{"compound": "LuYAl2O6", "space_group": "Pmma", "system": "Pmma order with 67% unlike pairs", "method": "r2SCAN meta-GGA", "hole effective mass (harmonic mean over directions) [m0]": 1.059, "highest Gamma-point phonon wavenumber of the calculated cell [cm^-1]": 776.4, "total energy with respect to the Imm2-ordered phase [meV atom⁻¹]": 1.258}
{"compound": "ScTaO₄ (scandium orthotantalate)", "space_group": "#14", "system": "(001) plane strained biaxially by -2.4%", "method": "DFT (PBE)", "remark": "doubtful", "hole effective mass (harmonic mean over directions) [m0]": 2.810}
{"compound": "Mg₂ZnO₃", "space_group": "#156", "system": "(0001) plane strained biaxially by -2.4%", "method": "mBJ", "hole effective mass (harmonic mean over directions) [m0]": 1.462}
{"compound": "Mg3Zn2CdS3Se3", "space_group": "P31m", "method": "DFT (PBEsol)", "hole effective mass (harmonic mean over directions) [m0]": 0.340}
{"compound": "CdAgPO4", "space_group": "Cmcm", "system": "-1.5% biaxial strain in the (001) plane, other dimensions held", "method": "DFT (PBE)", "remark": "doubtful", "hole effective mass (harmonic mean over directions) [m0]": 1.536}
{"compound": "Ga₃AlN₄", "space_group": "#6", "system": "ε_[010] = +1.2%, uniaxial", "method": "DFT (PBEsol)", "hole effective mass (harmonic mean over directions) [m0]": 0.582, "energy relative to the unstrained structure [meV atom⁻¹]": 1.389, "uniaxial stress (+ tensile, − compressive) [GPa]": 3.477}
{"compound": "HfZr₃O₈", "space_group": "#25", "system": "+2.4% (100) biaxial strain, out-of-plane dimension fixed", "method": "DFT (PBEsol)", "remark": "doubtful", "hole effective mass (harmonic mean over directions) [m0]": 1.264}
{"compound": "Mo₄Se₇Te", "space_group": "#8", "system": "ε_[001] = +2%, uniaxial", "method": "rev-vdW-DF2", "hole effective mass (harmonic mean over directions) [m0]": 1.030, "energy relative to the unstrained structure [meV atom⁻¹]": 3.831, "uniaxial stress (+ tensile, − compressive) [GPa]": 2.959}
{"compound": "Y₂STe₂", "space_group": "#187", "method": "r2SCAN meta-GGA", "hole effective mass (harmonic mean over directions) [m0]": 0.269}
{"compound": "ScIn₂GaO₆", "space_group": "#146", "method": "rSCAN", "hole effective mass (harmonic mean over directions) [m0]": 2.039}
{"compound": "defect chalcopyrite ZnGa2S4", "space_group": "I-4", "system": "+1% biaxial strain in the (001) plane", "method": "SCAN", "hole effective mass (harmonic mean over directions) [m0]": 0.491}
{"compound": "GaAl₅P₃As₃", "space_group": "#156", "system": "(0001) plane strained biaxially by -2%", "method": "PBEsol+D3(BJ)", "hole effective mass (harmonic mean over directions) [m0]": 0.307, "energy relative to the unstrained structure [meV atom⁻¹]": 9.809, "average in-plane stress (tensile positive) [GPa]": -3.764}
{"compound": "ZnSnO2", "space_group": "P4mm", "method": "DFT-LDA", "remark": "doubtful", "hole effective mass (harmonic mean over directions) [m0]": 1.072}
{"compound": "Tl₂SnPbI₆", "space_group": "#123", "method": "PW91", "hole effective mass (harmonic mean over directions) [m0]": 0.046}
{"compound": "NbVMoO₈", "space_group": "#8", "method": "DFT (PBEsol)", "hole effective mass (harmonic mean over directions) [m0]": 2.117}
{"compound": "CdGa2GeN4", "space_group": "I-4", "system": "-1.5% biaxial strain in the (001) plane", "method": "WC", "remark": "doubtful", "hole effective mass (harmonic mean over directions) [m0]": 0.312}